AsCsMg4P2 [P4/mmm, No. 123]; r²SCAN; lattice constant a 4.412 Å; lattice constant c 10.67 Å; density 2.935 g/cm³; mean distance to the nearest neighbour 2.736 Å
CdRh5 [P4/mmm, No. 123]; r²SCAN; lattice constant a 2.738 Å; lattice constant c 11.64 Å; density 11.93 g/cm³; mean distance to the nearest neighbour 2.672 Å; mean distance from Cd to its 12 nearest neighbours 2.830 Å
NaCl-type BaO, at 0.5 GPa; r²SCAN; lattice constant a 5.531 Å; density 6.020 g/cm³; mean distance to the nearest neighbour 2.765 Å; shortest distance from O to its first shell of neighbours 2.765 Å; longest distance from O to its first shell of neighbours 2.765 Å; change in volume -0.633 % [observed: BaO (rock salt, Fm-3m) at ambient pressure: density = 5.992 g/cm³ (298 K, X-ray density); BaO (sodium chloride structure, Fm-3m) at ambient pressure: a = 5.52 Å (298 K)]
Nb3Pd2 [I4/mmm, No. 139]; r²SCAN; lattice constant a 2.794 Å; lattice constant c 21.16 Å; density 9.882 g/cm³; mean distance to the nearest neighbour 2.794 Å; shortest distance from Pd to its first shell of neighbours 2.794 Å; longest distance from Pd to its first shell of neighbours 2.877 Å [observed: Nb0.6Pd0.4 (alloy, α-Mn type, I-43m): density = 10.2 g/cm³]
IrAl5 [Pmmm], +0.8% biaxial strain in the (010) plane; r²SCAN; lattice constant a 2.884 Å; lattice constant b 3.765 Å; lattice constant c 8.307 Å; density 6.022 g/cm³; mean distance to the nearest neighbour 2.675 Å; shortest distance from Ir to its first shell of neighbours 2.699 Å
Al2InN3 [I-4m2, No. 119], at 20 GPa; r²SCAN; lattice constant a 3.136 Å; lattice constant c 13.35 Å; density 5.336 g/cm³; mean distance to the nearest neighbour 1.887 Å; shortest distance from In to its first shell of neighbours 2.077 Å; longest distance from In to its first shell of neighbours 2.077 Å
phi-AgIn2, at 1 GPa; r²SCAN; lattice constant a 6.820 Å; lattice constant c 5.701 Å; density 8.455 g/cm³; mean distance to the nearest neighbour 2.915 Å; shortest distance from In to its first shell of neighbours 2.947 Å; longest distance from In to its first shell of neighbours 2.989 Å [observed: AgIn2 (CuAl2 type, I4/mcm) at ambient pressure: a = 6.883, c = 5.615 Å]
cristobalite-type NOP [I2_12_12_1, No. 24], -1.6% uniaxial strain along [100]; r²SCAN; lattice constant a 4.375 Å; lattice constant b 4.747 Å; lattice constant c 7.071 Å; density 2.759 g/cm³; mean distance to the nearest neighbour 1.574 Å; shortest distance from P to its first shell of neighbours 1.564 Å